compound	system	method	remark	result
indium zinc oxide (amorphous, 1 In per 5 Zn)	hydroxyl's H at interstitial H (charge -1; with two electrons trapped on metals)	HSE06 on r²SCAN geometries	such values missed their lab check, which had only other elements; a learned potential made the glass; most sites may ionize in a larger cell; some sites include a lasting rearrangement of the glass; most sites are probably less stable than at charge +1	mean abs(C_Q) for ²H over 24 sites 0.221 MHz; smallest absolute ²H quadrupole coupling constant C_Q among 24 sites 0.145 MHz; maximum magnitude of the ²H quadrupolar coupling constant C_Q over 24 sites 0.302 MHz; 1σ dispersion in the magnitude of C_Q (e²qQ/h) for ²H over 24 sites 0.047 MHz; ²H nuclear quadrupole coupling constant C_Q for H on O coordinated to 1 In and 2 Zn (mean absolute value, 8 sites) 0.210 MHz; ⟨abs(C_Q)⟩ of ²H over 3 sites whose O is bonded to 2 Zn 0.217 MHz
amorphous In-Ga-Zn-O (In:Ga:Zn = 5:1:3)	hydroxyl's H at interstitial H (charge +1)	HSE06 on r²SCAN geometries	such values missed their lab check, which had only other elements; a learned potential made the glass; some sites aren't minima in HSE06; some sites include a lasting rearrangement of the glass	mean abs(C_Q) for ²H over 25 sites 0.221 MHz; smallest absolute ²H quadrupole coupling constant C_Q among 25 sites 0.111 MHz; maximum magnitude of the ²H quadrupolar coupling constant C_Q over 25 sites 0.303 MHz; 1σ dispersion in the magnitude of C_Q (e²qQ/h) for ²H over 25 sites 0.048 MHz; ²H nuclear quadrupole coupling constant C_Q for H on O coordinated to 2 In and 1 Zn (mean absolute value, 8 sites) 0.243 MHz; ⟨abs(C_Q)⟩ of ²H over 7 sites whose O is bonded to 3 In 0.205 MHz
amorphous In-Ga-Zn oxide (In:Ga:Zn = 1:4:1)	hydroxyl's H at interstitial H (charge +1)	r2SCAN	such values missed their lab check, which had only other elements; a learned potential made the glass; some sites include a lasting rearrangement of the glass	mean abs(C_Q) for ²H over 32 sites 0.245 MHz; smallest absolute ²H quadrupole coupling constant C_Q among 32 sites 0.143 MHz; maximum magnitude of the ²H quadrupolar coupling constant C_Q over 32 sites 0.304 MHz; 1σ dispersion in the magnitude of C_Q (e²qQ/h) for ²H over 32 sites 0.048 MHz; ⟨abs(C_Q)⟩ of ²H over 7 sites whose O is bonded to 2 Ga 0.249 MHz; ²H nuclear quadrupole coupling constant C_Q for H on O coordinated to 1 Ga and 1 Zn (mean absolute value, 6 sites) 0.249 MHz
gallium zinc oxide (amorphous, 5 Ga per 1 Zn)	H on metal at an O vacancy holding one H (charge -1; with two electrons trapped on metals)	HSE06 on r²SCAN geometries	such values missed their lab check, which had only other elements; a learned potential made the glass; some sites include a lasting rearrangement of the glass	mean abs(C_Q) for ²H over 27 sites 0.077 MHz; smallest absolute ²H quadrupole coupling constant C_Q among 27 sites 0.039 MHz; maximum magnitude of the ²H quadrupolar coupling constant C_Q over 27 sites 0.111 MHz; 1σ dispersion in the magnitude of C_Q (e²qQ/h) for ²H over 27 sites 0.019 MHz; mean absolute value of C_Q(H-2) over the 8 sites bonded to 1 Ga 0.074 MHz; mean absolute value of C_Q(H-2) over the 10 sites bonded to 2 Ga 0.087 MHz
gallium zinc oxide (amorphous, 2 Ga per 1 Zn)	H on metal at an O vacancy holding one H (charge -1; with two electrons trapped on metals)	r2SCAN	such values missed their lab check, which had only other elements; a learned potential made the glass; some sites may ionize in a larger cell; some sites include a lasting rearrangement of the glass	mean abs(C_Q) for ²H over 26 sites 0.071 MHz; smallest absolute ²H quadrupole coupling constant C_Q among 26 sites 0.035 MHz; maximum magnitude of the ²H quadrupolar coupling constant C_Q over 26 sites 0.093 MHz; 1σ dispersion in the magnitude of C_Q (e²qQ/h) for ²H over 26 sites 0.017 MHz; mean absolute value of C_Q(H-2) over the 5 sites bonded to 1 Ga 0.075 MHz; mean absolute value of C_Q(H-2) over the 8 sites bonded to 2 Ga 0.074 MHz